DFT results

formula & functional & shortest nearest-neighbour distance across the interface [Å] & interfacial dipole [eV] \\
\hline
Pm-3m LaCd(100) on Fm-3m CaO(100) & r²SCAN+rVV10 & 2.33 & 1.60 \\